{"compound": "YWO4", "space_group": "P21/m", "method": "r2SCAN+U", "shear modulus [GPa]": 46, "Young's modulus [GPa]": 123}
{"compound": "Te2Se2O3", "space_group": "P1", "method": "r2SCAN+rVV10", "density [g/cm³]": 5.17, "energy above competing phases [meV/atom]": 30, "cohesive energy [eV/atom]": 3.40}
{"compound": "AlPO4 (aluminum phosphate)", "space_group": "I-4, No. 82", "experimental value": "AlPO4 (phase not stated): formation enthalpy -1733.8 kJ/mol, or -2.9949 eV/atom (single crystal, 298 K)", "method": "SCAN", "formation energy [eV/atom]": -2.89}
{"compound": "Sr2MgGeP3", "space_group": "P21/c, No. 14", "system": "no spin", "method": "r2SCAN", "calculated band gap [eV]": 1.29}
{"compound": "Re5Os4B", "space_group": "P-6m2", "method": "r2SCAN", "net magnetic moment [μB/atom]": 0.00}
{"compound": "NiAu2ZrO4", "space_group": "P4/mmm, No. 123", "method": "r2SCAN+U", "net magnetic moment [μB/atom]": 0.00}
{"compound": "Fe3Co3Be2", "space_group": "P4mm", "method": "revTPSS", "volume [Å³/atom]": 9.9}
{"compound": "SbAsSe3", "space_group": "P31", "system": "(10-11) surface", "method": "r2SCAN+rVV10", "surface energy [J/m2]": 0.33}
{"compound": "Cu3NbS4 (copper niobium sulfide)", "space_group": "I-4, No. 82", "method": "r2SCAN", "shear modulus [GPa]": 23, "Young's modulus [GPa]": 59}
{"compound": "Ba3Sn3Bi4", "space_group": "C2/m, No. 12", "method": "r2SCAN", "density [g/cm³]": 7.03, "energy above competing phases [meV/atom]": 127, "cohesive energy [eV/atom]": 3.07, "states at Fermi level [per eV per atom]": 0.37}
{"compound": "Y2ScFe6Os3B6", "space_group": "C222, No. 21", "method": "r2SCAN", "largest atomic moment [μB]": 2.39, "magnetisation [T]": 0.21, "size of the spin polarisation at Fermi level [%]": 17, "lead of parallel spins over the best other order [meV per magnetic atom]": -17}
{"compound": "Ca4Ga5As", "space_group": "R-3m, No. 166", "method": "r2SCAN", "volume [Å³/atom]": 26.5}
{"compound": "TiW2O6", "space_group": "Pbcn", "method": "r2SCAN+U", "net magnetic moment [μB/atom]": 0.00}
{"compound": "Ga2GeSi2Te3", "space_group": "R3m, No. 160", "method": "optB86b-vdW", "formation energy [eV/atom]": -0.15}
{"compound": "Cr2ZrO4", "space_group": "I41/a", "method": "r2SCAN", "shear modulus [GPa]": 84, "Young's modulus [GPa]": 223}
{"compound": "NaMgIr4", "space_group": "F-43m", "method": "r2SCAN", "remark": "the magnetic order is undecided", "largest atomic moment [μB]": 0.31, "magnetisation [T]": 0.14, "size of the spin polarisation at Fermi level [%]": 27, "lead of parallel spins over the best other order [meV per magnetic atom]": 1}